First-principles data

r2SCAN+rVV10 gives a W substitutional on As (W_As) in As2Se3 in C2/m, #12 (4i lattice site, nearest-neighbour shell of 6 Se atoms, mean separation 2.68 Å) (remark: the spin is unsure) a number of unpaired electrons in the +3 charge state of 0.0, a number of unpaired electrons in the +1 charge state of 2, a number of unpaired electrons in the 0 charge state of 1, a number of unpaired electrons in the -4 charge state of 1, a W local moment for q = +1 (PAW sphere) of 1.51 μ_B and a W local moment for q = 0 (PAW sphere) of 0.92 μ_B.
rev-vdW-DF2 on r2SCAN+rVV10 geometries gives the reaction Si-N + H2 → Si-H + H-N of one molecule with one Si-N bond in a-SiCN:H with 39 at.% H (modeled as Si36N22C28H54) (lowest identified by screening such bonds) (remark: barely checked against measurements; the glass is a bond-switching model; probably about 0.2 eV too low, to judge by coupled cluster on molecules; the attacked bond doesn't fully break) a transition state energy ETS (referenced to the free gas and pristine glass) of 1.54 eV.
r2SCAN meta-GGA gives an O atom (bonded to 1 In and 2 Ga; 3.64 Å from the defect) at interstitial H (charge +1; as a hydroxyl; nearest metals Zn at 2.6 Å, In at 2.6 Å, In at 2.8 Å, Zn at 2.8 Å and Ga at 3.0 Å) in amorphous multicomponent oxide with In, Ga and Zn cations in a mole ratio of 1:1:2 (remark: not checked against measurements; a learned potential made the glass; without the cell's charged background, about 0.2 eV higher per unit of positive charge; with the core hole its sign may differ) an initial-state contribution to the O 1s binding energy shift from the average over O atoms in the defect-free film of -0.13 eV and an initial-state ΔBE(O 1s) vs. the same atom without the defect of -0.04 eV.
r2SCAN+rVV10 predicts that Ga-doped wurtzite Al0.75Sc0.25N with Ga on 16.7% of cation sites (single-domain (0001) epitaxial film, 0% biaxial strain, alloy modeled by one Al28Sc12Ga8N48 SQS) (remark: not checked against measurements) has a piezoelectric modulus e33 of 2.02 C m⁻², a piezoelectric modulus e31 of -0.67 C m⁻², a piezoelectric modulus e15 of -0.28 C m⁻² and an effective piezoelectric stress coefficient e31,f of a clamped film of -1.66 C m⁻².
RPBE//rev-vdW-DF2 gives HCOO adsorbed on Rh(111) precovered with 9.9 CO per nm² (1.01 nm² cell) (remark: the same calculation in rev-vdW-DF2 missed its lab check on clean surfaces) a formation energy referenced to gas-phase H2O, CH4 and H2 of 3.16 eV and an adsorption energy relative to that on the clean surface (positive = destabilized) of 1.16 eV.
DFT-LDA predicts that wurtzite AlN with Sc on 16.7% of the cation sites ((0001) film at -3% biaxial strain, one quasi-random Al40Sc8N48 cell) (remark: the same calculation in r2SCAN+rVV10 missed its lab check) has an ε∞,⊥ of 4.90 and an electronic dielectric constant along [0001] of 5.15.
r2SCAN meta-GGA gives an O atom (bonded to 1 In, 1 Ga and 1 Zn; 2.87 Å from the defect) at interstitial H (charge +1; as a hydroxyl; nearest metals Ga at 2.5 Å, Ga at 2.6 Å, In at 2.9 Å, In at 3.3 Å and Zn at 3.5 Å) in amorphous multicomponent oxide with In, Ga and Zn cations in a mole ratio of 1:3:2 (remark: not checked against measurements; a learned potential made the glass; without the cell's charged background, about 0.2 eV higher per unit of positive charge; with the core hole its sign may differ) an initial-state contribution to the O 1s binding energy shift from the average over O atoms in the defect-free film of 0.21 eV and an initial-state ΔBE(O 1s) vs. the same atom without the defect of 0.37 eV.
RPBE//rev-vdW-DF2 predicts that the reaction Ti(N(CH3)2)2(NH)Cl2* → Ti(N(CH3)2)2(HCl)NCl* on N/Ti-terminated TiN(100) (remark: this method puts whole depositions too far uphill) has a reaction energy with each species adsorbed separately of 1.60 eV.
ωB97M-V//ωB97X-D3(BJ) gives the gas-phase dissociation Mo(NtBu)Cl → MoCl + NtBu (remark: not checked against measurements) a D_0 of 4.49 eV.
a mean-field microkinetic model on optB88-vdW//rev-vdW-DF2 (worse than guessing on published processes) predicts that Ir-on-Ir(111) thermal ALD (pulse order: Ir(Me-amd)(CO)2, O2, CH3OH) (doses: 10 Pa for 2 s then 100 Pa for 10 s then 100 Pa for 10 s, with 5 s purges, Me-amd: N,N'-dimethylacetamidinate) (remark: this model missed its lab check; the model has no sink for the precursor's carbon, so any that stays limits growth; near this end, growth that counts as self-limited may still rise with the dose) has a bottom of the ALD process temperature window, scan of 50–400 °C of 250 °C.
LAK with a full core hole on r2SCAN geometries gives an O atom (neighbours Ga at 1.88 Å (which has 4 O), Zn at 2.04 Å (4 O), In at 2.11 Å (5 O), Zn at 2.37 Å (4 O); 2.05 Å from the defect) at an O vacancy (charge +2; the missing O was bonded to 2 In and 2 Zn; nearest metals Zn at 2.1 Å, In at 2.3 Å, In at 2.4 Å, Zn at 2.6 Å and Ga at 3.2 Å) in amorphous InGaZnO4 (1 eV smearing, energy calibration from the experimental ZnO peak position) (remark: such values missed their lab check; a learned potential made the glass) a rising-edge energy at 0.25 Mb in the O K-edge absorption spectrum of 531.86 eV, an O K-edge XAS intensity-weighted average energy (IWAE, 528–548 eV) of 538.31 eV, a location of the 1st of 2 maxima in the O K-edge absorption cross-section of 533.9 eV and a position of the 2nd of 2 oxygen K-edge absorption peaks of 538.1 eV.
transition-state theory on RPBE with r2SCAN+rVV10's prefactor predicts that a single Ta adatom on Pt(111) (remark: the same calculation in r2SCAN+rVV10 missed its lab check on barriers) has a rate constant k_hop(25 °C) per path, easiest direction of 5e+08 s⁻¹, a rate constant k_hop(100 °C) per path, easiest direction of 2.9e+09 s⁻¹, a rate constant k_hop(250 °C) per path, easiest direction of 2.2e+10 s⁻¹ and a rate constant k_hop(400 °C) per path, easiest direction of 6.7e+10 s⁻¹.
r2SCAN+rVV10 predicts that SnS-structured SnS in the monolayer limit (second-lowest form kept from a search in a 2×2 cell, on the polar form's lattice, space group Pc) (remark: not checked against measurements; only roughly relaxed, and may have returned to the polar or another known form) has a ΔE vs. the polar structure of 29.00 meV per 4-atom cell, a magnitude of the electrostatic potential step across it of 0.000 V and a thickness measured from the bottom atomic plane to the top atomic plane of 2.96 Å.
r2SCAN meta-GGA predicts that a W atom (bonded to 10 W at 2.56 to 3.27 Å; in the electrode's outer plane) in a stack of monoclinic HfO2(010) between W(110) electrodes (remark: one small model of the interface) has a q_Bader(W) in the ground state of -0.06 e.
PBE0-D3(BJ)//ωB97X-D3(BJ) predicts that the unimolecular decomposition of SrI2(g) to SrI(g) and I(g) (remark: not checked against measurements) has a D_0 of 3.62 eV.
DFT-LDA gives monoclinic (P21/c) Hf0.5Zr0.5O2 with Ti on 6.25% of the cation sites (clamped to the polar phase's (001) plane at +2% biaxial strain, in its own lowest orientation, one quasi-random Hf15Zr15Ti2O64 cell) (remark: not checked against measurements) a relative energy with respect to the ferroelectric Pca2_1 film of -77.8 meV per formula unit.
B3LYP-D4/C-PCM predicts that the first intermediate in the aqueous cleavage of the Si-Si bond of Si(SiH3)2(OH)-SiH3 (a cluster model of silicon) by water (4 further explicit waters, in pure water, associative path; at this point: adduct) has an interatomic distance r(Si-Si) for the bond to the departing group of 2.360 Å.
transition-state theory on optB88-vdW//r2SCAN+rVV10 predicts that the reaction C5HF6O2* + H* → Hhfac at a full inhibitor layer of hexafluoroacetylacetone (enol) (bound by Hhfac + OH* → C5HO2F6* + H2O; 2.7 per nm²) on amorphous Al2O3 with 7.2 OH/nm² (1.11 nm² periodic slab model) (remark: r2SCAN+rVV10 missed its lab check on layers' densities and losses; one patch of a glass that a learned potential made; the slab has a lower form) has a forward activation energy from the Arrhenius equation at 250 °C of 1.00 eV, a log10 of the forward reaction rate constant in s⁻¹, T = 250 °C of 3.7, a common logarithm of the rate coefficient for the reverse process (per second) at 250 °C of 12.4, an Arrhenius activation energy of the gaseous product's desorption step, 250 °C of 0.93 eV and a base-10 logarithm of the product desorption rate constant in s⁻¹ at 250 °C of 9.1.
transition-state theory on optB88-vdW//r2SCAN+rVV10 predicts that the reaction Mo(CO)6 → Mo(CO)5* + CO at a full inhibitor layer of HCOOH (bound by HCOOH + NH2* → CHO2* + NH3; 4.3 per nm²), less one molecule per cell, on a-Si3N4 with 4.3 NH2/nm² and 4.3 NH/nm² (10 Pa gas pressure, 1.16 nm² cell) (remark: not checked against measurements; its edge-sharing tetrahedra may be unusually reactive; one patch of a glass that a learned potential made; the slab has a lower form; with estimated vibrations) has a log10 of the net turnover frequency in s⁻¹ at 150 °C, neglecting competing reactions of -6.9, a log10 of the net turnover frequency in s⁻¹ at 250 °C, neglecting competing reactions of -5.5 and a log10 of the net turnover frequency in s⁻¹ at 350 °C, neglecting competing reactions of -4.6.
ωB97X-D3(BJ) gives gaseous SnMe3(GeH3) (name: (germyl)trimethyltin) a Hirshfeld atomic charge of Sn of 0.42 e, a Hirshfeld charge per methyl ligand of -0.12 e and a Hirshfeld charge on the germyl ligand of -0.07 e.
r2SCAN meta-GGA gives Ru on Al's site in a stack of amorphous Al2O3 between Ru(0001) electrodes (d = 2.0 Å from the electrode's outermost plane, interface 1, 3 O + 2 Ru coordination, 10.5×10¹³ cm^-2) (remark: one site in one model) a number of electrons transferred from the defect to the electrode (Bader) of -0.79, a d(Ru–O), shortest bond of the Ru atom of 2.02 Å and a charge state of the Ru atom by Bader charge partitioning of 0.73 e.
DFT (PBEsol) predicts that La-doped, O-deficient anatase TiO2 (2 La_Ti + 1 V_O in 24 f.u.) (lowest arrangement found, stress-free, space group Pmm2, the ideal anatase cell's axes a ≤ b, single domain at 0 K and fixed strain) (remark: the same calculation in r2SCAN+rVV10 missed its lab check; the anatase cell is partly reconstructed; the cell is polar, so this may be a frozen ferroelectric's response) has an average total (electronic + ionic) dielectric constant of 52.8, an a-axis static dielectric constant of 67.7, a total (electronic + ionic) dielectric constant along b of 62.7 and a c-axis static dielectric constant of 27.9.
HSE06 on r2SCAN geometries predicts that the extrinsic (extra-plane) stacking fault on (111) in GaN in F-43m, #216 (remark: not checked against measurements) has a fault energy per unit area of -71.7 mJ/m².
r2SCAN meta-GGA gives a Pt substitutional on Hf (Pt_Hf) in ordered Hf0.5Zr0.5O2 in Pc, #7 (spin-polarized, total moment 1 μB at charge state -1 and 0 μB at charge state -2, not the lowest-energy structure but a metastable one at charge state -1) (remark: such energies were too low in their lab check) a vertical transition energy for radiative electron capture, initial charge state -1 of 1.92 eV and an optical ionization energy (vertical) for electron detrapping from charge -2 of 3.98 eV.